Calculated properties

| Crystal | Symmetry | System | Functional | Remark | Result |
|---|---|---|---|---|---|
| Fe5Si | P4/mmm | (101) facet, 10.6 Å film | hybrid DFT (HSE06) | doubtful: it includes the strain energy of another functional's geometry | surface energy per unit area 1.89 J m-2 |
| AlB2P2As | C2 | N(P) (next to 2 Al and 2 B), 1 in 12 | DFT-PBEsol | - | computed width of the largest electronic gap close to EF 0.550 eV; computed E_gap (HOMO-LUMO) 0.550 eV |
| ordered CdSe0.8Te0.2 | I-4 | - | r2SCAN+D3(BJ) | - | formation enthalpy -0.69 eV atom⁻¹ |
| VPt3S4Se4 | - | Fe substituting for Pt (next to 3 S and 3 Se) in a sheet, 1 in 9 | DFT (r2SCAN) | - | cell parameter a 3.527 Å; cell parameter along the b axis 12.13 Å; thickness d from the bottommost to the topmost atom 3.156 Å; mean distance between the dopant and its 6 nearest neighbours 2.363 Å; change in the in-plane area per atom -1.103 % |
| Rh2NiGa3 | P4/mmm | (101) facet, 11.3 Å film | MACE-MPA-0 (machine-learned potential) | - | surface energy per unit area 1.62 J m-2 |
| Ti4AlSiN2 | P-6m2 | - | OFR2 | doubtful: it includes the strain energy of another functional's geometry | formation enthalpy -1.32 eV atom⁻¹ |
| Cd6S5Se | C222 | - | optB88-vdW | doubtful: it includes the strain energy of another functional's geometry | formation enthalpy -0.71 eV atom⁻¹ |
| Nb2MoAl12 | Cm | - | DFT (r2SCAN) | - | volume 16.5 Å^3/atom |
| Fe2Co3Pt2 | C2/m | - | DFT (LDA) | - | magnetic moment per atom 1.54 μB per atom |
| L12 TiPd3 | - | Li(Ti), 1 in 8 | DFT-PBEsol | doubtful: the average over energy may be far from the value at the Fermi level itself, and can even change the other way | DOS within ~0.4 eV of EF 0.433 states/eV per atom |
| PtTe2 | P-3m1 | - | MS1 | - | DOS within ~0.4 eV of EF 0.383 states/eV per atom |
| Ba4Ru3O10 | Cmce | P(O) (site 1 of 4), 1 in 20 | DFT (r2SCAN) | - | cell parameter a 5.887 Å; cell parameter along the b axis 13.32 Å; c-axis length 13.39 Å; mean distance between the dopant and its 2 nearest neighbours 2.079 Å; atomic volume change ΔΩ/Ω0 4.501 % |
| In7Sn2 | P-31m | Pb(Sn), 1 in 6 | MS-PBEl | doubtful: it includes the strain energy of another functional's geometry | ΔE_sub 0.02 eV |
| TaSi2C3 | Cmc21 | (110) facet, 14.8 Å film | PET-OMat-S (machine-learned potential) | - | surface energy per unit area 2.17 J m-2 |
| orthorhombic Pt3Si | - | Al(Si), 1 in 8 | N12 | doubtful: it includes the strain energy of another functional's geometry | ΔE_sub -0.18 eV |
| BeZn2CdSeTe3 | Cm | - | DFT-PBEsol | - | polycrystalline longitudinal sound velocity 3.809 km s⁻¹; transverse elastic wave velocity in the polycrystal 2.013 km s⁻¹; elastic-constant Debye temperature TD 225.2 K |
| Ti5Si3N | P63/mcm | neutral Ti vacancy (17-fold site), 36-atom cell, from the pure elements | hybrid DFT (HSE06) | doubtful: it includes the strain energy of another functional's geometry | formation energy 4.60 eV |
| Rb2LiInF6 | Fm-3m | K substituting for Rb, 1 in 8 | r2SCAN+D3(BJ) | - | ΔE_sub 0.01 eV |
| Cd2Mn3O8 | C2/m | (110) surface, 15.1 Å film | DFT (r2SCAN) | not the ground state | IP 5.87 eV |
| Ti4Co7Ge6 | Im-3m | - | DFT (LDA) | - | DOS within ~0.4 eV of EF 0.779 states/eV per atom |
| ordered Mg0.25Zn0.75O | C2/m | (100) facet, 11.0 Å film | hybrid DFT (HSE06) | - | surface energy per unit area 0.68 J m-2 |
| SrPtIn | P213 | (001) facet, 14.0 Å film | r2SCAN+SOC | - | DOS within ~0.2 eV of EF 0.485 states/eV per atom |
| TaSn2S4Se2 | P-3m1 | Al substituting for Sn, 1 in 8 | DFT (LDA) | doubtful: it includes the strain energy of another functional's geometry | ΔE_sub -1.38 eV |
| Co7Ge2Si2 | P-6m2 | - | DFT (LDA) | - | DOS within ~0.4 eV of EF 1.218 states/eV per atom; largest single-site spin moment (m_max) 0.000 μB |